Computed values

At the DFT-r2SCAN level, the (10-12) Zr2SiAs surface [P63/mmc, no. 194] shows a specific surface energy of 1.50 J/m^2.
At the HSE06+D3 level, Zn3Ga8O3N8HF [Pmn21, no. 31] shows a magnetic moment of 0.00 μ_B/atom.
According to r2SCAN+rVV10, VS [P63/mmc, no. 194] has a magnetic moment of 0.00 μ_B/atom.
According to DFT-HSE06, InAlO2 [Pna21, no. 33] has a magnetic moment of 0.00 μ_B/atom.
At the DFT-r2SCAN level, TiNb2WSe2 [C2/m, no. 12] shows a magnetic moment of 0.00 μ_B/atom.
According to r2SCAN+rVV10, BiSnTe3 [R3m, no. 160] has a magnetic moment of 0.00 μ_B/atom.
At the r2SCAN+rVV10 level, Si2C2H [P-3m1] shows a ρ of 2.64 g/cm^3, a decomposition energy (negative if stable) of 67 meV/atom and a cohesion energy of 5.70 eV/atom.
At the DFT-r2SCAN level, the (20-1) monoclinic Ho2O3 surface shows a specific surface energy of 0.97 J/m^2.
According to r2SCAN+rVV10, Si13Se2 [P-4m2, no. 115] has a magnetic moment of 0.00 μ_B/atom.
According to DFT-HSE06, KCu2PSe4 [P213, no. 198] has a calculated band-gap energy of 1.71 eV.
At the DFT-r2SCAN level, ZnAl2SiP4 [I-42m, no. 121] shows a formation energy per atom of -0.57 eV/atom.
At the HSEsol level, GdIn12Al3F24 [Fmmm, no. 69] (remark: the magnetic order is undecided) shows a magnetic moment of 0.17 μ_B/atom.
According to DFT-r2SCAN, the (101) FeRhAl2 surface [I4/mmm, no. 139] has a specific surface energy of 2.14 J/m^2.
At the r2SCAN+rVV10 level, BiMg3I3 [I4132, no. 214] shows a cell volume per atom of 38.5 Å^3/atom.
According to DFT-r2SCAN, SrTa2Sb2O9 [R32] has a formation energy per atom of -2.53 eV/atom.
According to r2SCAN+rVV10, CsYTe4 [I4/mcm] (remark: another defect is cheaper) has a formation energy E_f of the most favorable swap defect between two different elements of 3.52 eV.